Computed values

* α-cristobalite SiO2(101) with 4.9 single silanols per nm², Br atom (bonded to Zr; one of 4 alike) of intact adsorbed ZrBr4, coverage 0.61 per nm²: PBEsol ΔSCF on r2SCAN+rVV10 geometries (remark: not checked against measurements) core-level Br 3d5/2 binding-energy shift (relative to Br bonded to Zr in gaseous ZrBr4) -1.44 eV
* silicon (100) surface in the 2×1 reconstruction with one chlorine atom bonded to each dimer atom, Br atom (in Br3Hf; bonded to Hf; one of 3 alike) of reacted HfBr4 (split into Br3ClHf (with Cl from the slab, with no bond to the surface) and Br (on Si)), coverage 0.85 per nm²: r2SCAN ΔSCF on r2SCAN+rVV10 geometries (remark: not checked against measurements; other products may be lower) core-level Br 3d5/2 binding-energy shift (relative to Br bonded to Hf in gaseous HfBr4) -0.89 eV, initial-state part of the Br 3d5/2 shift (relative to Br bonded to Hf in gaseous HfBr4) -0.05 eV, final-state (screening) part of the Br 3d5/2 shift (relative to Br bonded to Hf in gaseous HfBr4) -0.84 eV
* adsorbate-free Cu(111), Br atom (bonded to Ti, and to Cu of the surface; one of 2 alike) of intact adsorbed TiBr4, coverage 1.14 per nm²: r2SCAN ΔSCF on r2SCAN+rVV10 geometries (remark: not checked against measurements) core-level Br 3d5/2 binding-energy shift (relative to Br bonded to Ti in gaseous TiBr4, after adding the adsorbate-free surface's work function) -2.32 eV, initial-state part of the Br 3d5/2 shift (relative to Br bonded to Ti in gaseous TiBr4, after adding the adsorbate-free surface's work function) -0.06 eV, final-state (screening) part of the Br 3d5/2 shift (relative to Br bonded to Ti in gaseous TiBr4, after adding the adsorbate-free surface's work function) -2.26 eV
* hydrogen-passivated Si0.5Ge0.5(100)-2×1 surface (one H on each dimer atom), Br atom (bonded to Si of the surface) of reacted Br2 (split into Br (on Ge) and Br (on Si)), coverage 0.82 per nm²: r2SCAN ΔSCF on r2SCAN+rVV10 geometries (remark: not checked against measurements; one random arrangement of the alloy; other products may be lower) core-level Br 3d5/2 binding-energy shift (relative to Br bonded to Br in gaseous Br2) -3.44 eV, initial-state part of the Br 3d5/2 shift (relative to Br bonded to Br in gaseous Br2) -1.27 eV, final-state (screening) part of the Br 3d5/2 shift (relative to Br bonded to Br in gaseous Br2) -2.17 eV
* (110) surface of molybdenum with a 2×1 superstructure of oxygen in threefold hollows at half-monolayer coverage, Br atom (bonded to Hf) of intact adsorbed HfBr4, coverage 0.89 per nm²: PBEsol ΔSCF on r2SCAN+rVV10 geometries (remark: not checked against measurements; partly dissociated, with a bond stretched by over 18%) core-level Br 3d5/2 binding-energy shift (relative to Br bonded to Hf in gaseous HfBr4, after adding the adsorbate-free surface's work function) -1.98 eV
* bare Ru(0001), Br atom (bonded to Hf, and to 3 Ru of the surface; one of 2 alike) of intact adsorbed HfBr4, coverage 0.99 per nm²: RPBE ΔSCF on r2SCAN+rVV10 geometries (remark: not checked against measurements) core-level Br 3d5/2 binding-energy shift (relative to Br bonded to Hf in gaseous HfBr4, after adding the adsorbate-free surface's work function) -1.47 eV
* a-HfO2 functionalized with OH at 6.7 groups/nm², Br atom (no bond to the surface; accepting 5 H bonds from O) of reacted HBr (split into Br (with no bond to the surface) and H (on O)), coverage 0.84 per nm²: HSE06 ΔSCF on r2SCAN+rVV10 geometries (remark: not checked against measurements; one small patch, and a learned potential made the glass; other products may be lower) core-level Br 3d5/2 binding-energy shift (relative to Br bonded to H in gaseous HBr) -4.79 eV
* clean RuAl(110), Br atom (bonded to Ti, and to Ru of the surface; one of 4 alike) of intact adsorbed TiBr4, coverage 1.00 per nm²: PBEsol ΔSCF on r2SCAN+rVV10 geometries (remark: not checked against measurements; partly dissociated, with a bond stretched by over 18%; at best metastable, as a reacted form is lower) core-level Br 3d5/2 binding-energy shift (relative to Br bonded to Ti in gaseous TiBr4, after adding the adsorbate-free surface's work function) -2.28 eV